compound	space group	method	mean density of states in a window of roughly ±0.2 eV centred on EF [states/eV per atom]	mean magnitude of the group velocity on the Fermi surface [10⁵ m/s]
TaZrN2	P-6m2, no. 187	LDA	0.353	4.620